First-principles data

Crystal, System, Functional, Remark, Areal density of Zr(film)–Pt(electrode) contacts [per nm²], Minimum distance between Zr in the film and Pt in the electrode [Å], Average Zr(film)–Pt(electrode) bond length [Å]
"shorted Hf0.5Zr0.5O2-based FeCAP (Pca21 phase, (111) orientation) with Pt(111) electrodes", "6 cation planes thick, ordered alloy, fcc Pt strained to fit the film, abrupt single-domain model, polarization counted from cubic fluorite, with 1/2 N added for each outermost cation at its top interface, polarized toward the top interface, at the interface that the polarization points away from", r2SCAN+rVV10, not checked against measurements; an electrode reconstructed, 8.8, 3.08, 3.33